Simulation summary

Q: What does DFT (r2SCAN) give for a (112̄0)-oriented surface of Ge₂Sn (P3̄m1) (6.4 Å layer with hydrogen surface passivation)?
A: The electron affinity is 3.7 eV.